Computed values

HSE06 gives monoclinic Co7MnIr4W4 (Pm) (middle impurity pair) an average DOS within approximately ±0.4 eV of the Fermi level of 0.361 states/eV per atom, a spin polarization P close to the Fermi level of 27.22 %, a net magnetic moment of the simulation cell (spin only) of 24.9 μ_B and a largest atomic spin magnetic moment of 3.672 μ_B.
BEEF-vdW gives I substituting for Te (site 1 of 2) in Sc6As2Te3Se (P-1) (1 in 9) an average DOS within approximately ±0.4 eV of the Fermi level of 0.554 states/eV per atom.
r2SCAN gives a (100) surface slab of Al2Au2Sr (thickness ≈ 9 Å, indices referred to the ordered cell, Ga substituted for the outermost Al) a workfunction of 3.8 eV.
r2SCAN predicts that the (10-10) facet of rhombohedral Al4NiPt2 (R-3m) (film thickness 3.6 Å) has a surface formation energy of 1.8 J/m².